First-principles data

compound	system	method	remark	result
V_Ga near the interface of Al<sub>2</sub>SiO<sub>5</sub> with the (0001) face of GaN	6.1 Å into the GaN from interface 1 (Ga-face (0001) GaN against Al<sub>2</sub>SiO<sub>5</sub>), site bonded to 4 N	DFT (r2SCAN)	one site in one model; one charge is only metastable; the defect moves or rebonds away from this site; not converged with the cell's size; an unsure charge correction; the same calculation in HSE06 missed its lab check	thermodynamic charge-state transition energy (+4/+3) from the valence band top of GaN -0.27 eV
F on N's site with added H near the interface of Al2O3 on GaN(0001)	Ga-face GaN(0001)/Al<sub>2</sub>O<sub>3</sub>, interface no. 1, 6.2 Å on the GaN side	TASK	one site in one model; the same calculation in HSE06 missed its lab check	thermodynamic charge-state transition energy (+3/+1) from the valence band top of GaN 0.89 eV
V_N–O complex near the Si<sub>3</sub>N<sub>4</sub>/polar GaN interface	1.4 Å into amorphous Si<sub>3</sub>N<sub>4</sub> from interface 2 (N face, (000-1), of GaN)	TASK	one site in one model; the same calculation in HSE06 missed its lab check	thermodynamic charge-state transition energy (+1/-1) from the valence band top of GaN 2.17 eV
a Ga vacancy near the interface of pseudomorphic Al0.25Ga0.75N on GaN(0001)	4.2 Å into the GaN from interface 2, the N face, (000-1), of GaN against Al0.25Ga0.75N, at a site bonded to 4 N	TASK	one site in one model; one charge is only metastable; the defect moves or rebonds away from this site; includes a wider rearrangement of the stack; the same calculation in HSE06 missed its lab check	thermodynamic charge-state transition energy (+4/+3) from the valence band top of GaN -0.61 eV
a Ga dangling bond (backed by three N) with added Cl near the interface of SiO2 on the polar faces of GaN	0.6 Å into the GaN from interface 1, the Ga face, (0001), of GaN against SiO2	TASK	one site in one model; one charge is only metastable; a lower structure may be missing; the passivant also bonds to other atoms; the passivant doesn't stay bonded at the defect; the defect moves or rebonds away from this site; the same calculation in HSE06 missed its lab check	thermodynamic charge-state transition energy (+2/0) from the valence band top of GaN -0.81 eV; thermodynamic charge-state transition energy (+1/0) from the valence band top of GaN -0.74 eV
O vacancy close to the GaN(0001)/HfO<sub>2</sub> interface	interface 1 between GaN (Ga face, (0001)) and amorphous HfO<sub>2</sub>, 3.3 Å into the HfO<sub>2</sub>, 4 Hf nearest neighbours	DFT (r2SCAN)	one site in one model; a metastable level in HSE06; not converged with the cell's size; the same calculation in HSE06 missed its lab check	thermodynamic charge-state transition energy (+1/0) from the valence band top of GaN 2.33 eV
Al vacancy near the heterointerface of Al<sub>0.5</sub>Ga<sub>0.5</sub>N grown pseudomorphically on GaN(0001)	6.0 Å inside Al<sub>0.5</sub>Ga<sub>0.5</sub>N, measured from interface 2 with the N-polar (000-1) face of GaN, bonded to 4 N	DFT (r2SCAN)	one site in one model; one charge is only metastable; the defect moves or rebonds away from this site; a broken-symmetry spin state; the same calculation in HSE06 missed its lab check	thermodynamic charge-state transition energy (+2/+1) from the valence band top of GaN -0.35 eV